Computed values

near-interface hydrogen interstitial in a-Al2O3/bixbyite-In2O3(001), 7.3 Å into the bixbyite In2O3 from interface 1, bonded to 1 O at charge +1, bonded to 2 In at charge -1; HSE06 hybrid DFT (remark: one site in one model; one charge is only metastable; its depth differs with its charge; this method missed its lab check); +1/0 transition level above the VBM of bixbyite In2O3: 5.41 eV; transition level below conduction band of bixbyite In2O3 (+1/0): -2.81 eV; thermodynamic transition level ε(+1/0) relative to the valence band maximum of amorphous Al2O3: 5.51 eV; E_c − E(+1/0), amorphous Al2O3: -0.07 eV; +1/-1 transition level above the VBM of bixbyite In2O3: 3.84 eV; transition level below conduction band of bixbyite In2O3 (+1/-1): -1.23 eV
rutile GeO2, titanium substituting for germanium, net spin 0 μB at charge 0 and 1 μB at charge -1; DD-r2SCAN (remark: such values missed their lab check); relaxation energy in charge state 0, from the equilibrium geometry of charge state -1: 0.91 eV; electron–phonon coupling strength (Huang–Rhys factor) in charge state 0, from the geometry of charge state -1: 12; effective phonon energy at charge 0, 0/-1 configuration coordinate: 72 meV; relaxation energy in charge state -1, from the equilibrium geometry of charge state 0: 0.90 eV; electron–phonon coupling strength (Huang–Rhys factor) in charge state -1, from the geometry of charge state 0: 12; effective phonon energy at charge -1, 0/-1 configuration coordinate: 71 meV
free-standing cubic (P-43m) HfO2(111) slab with 5 cation layers, with 2 × (O replaced by NH) on each face per 44 Å² cell; PBEsol on r2SCAN+rVV10 geometries (remark: not checked against measurements; the film left that phase as it relaxed, and what it became depends on the search; sensitive to the arrangement of H); magnitude of the vacuum-level offset between the two faces: 1.76 eV
TiN(111) covered by 2/3 ML O + 1/3 ML OH, both on the N sites that continue the bulk lattice, S atom (in CH3O3S, which has no bond to the surface; bonded to 3 O and C; accepting an H bond from O) of reacted MeSO3H (split into CH3O3S (with no bond to the surface) and H (on O)), coverage 1.08 per nm²; r2SCAN+rVV10 (remark: an idealized termination; other products may be lower); smallest bond length d(S–O): 1.46 Å; length of the longest sulfur–oxygen bond: 1.50 Å; d_S-C: 1.76 Å; accepted H-bond length (H···acceptor, O donor): 2.22 Å; height along the surface normal, measured from the adsorbate-free slab's topmost heavy atom: 2.8 Å
amorphous InGaZnO4 cooled from the melt at 270 K/ps, O atom (bonded to 1 In and 2 Ga at 1.88 to 2.17 Å), defect-free, quenched sample 5; r2SCAN with semicore states (remark: such values missed their lab check; a learned potential made the glass); ¹⁷O C_Q: 4.78 MHz
gas-phase electron-impact dissociative ionization e + HfCl4(PH3) → HfCl3(PH3)⁺ + Cl + 2e; PBE0-D3(BJ)//ωB97X-D3(BJ) (remark: not checked against measurements); 0 K thermochemical limit for the reaction: 11.14 eV
cubic Y2O3 (space group Ia-3), defect pair of a vacancy on the oxygen sublattice and a vacancy on the oxygen sublattice, charge +1, spin 1/2, about C2 symmetry, nucleus: Y with 4 O at 2.23 to 2.24 Å, with the most spin; PBEsol on HSE06 geometries (remark: hardly checked against measurements for such a metal; the orbital term is left out, and may be large; the isotropic part lacks core polarization); isotropic part of the ⁸⁹Y hyperfine tensor: 7.22 MHz; ⁸⁹Y dipolar hyperfine coupling constant T (A∥ = A_iso + 2T): -6.06 MHz
amorphous Rh80P20, melt-quenched, atoms at rest; PBEsol + Kubo-Greenwood (remark: the same calculation in r2SCAN missed its lab check on glasses; a learned potential made the glass); ρ(T → 0): 96.0 micro-ohm cm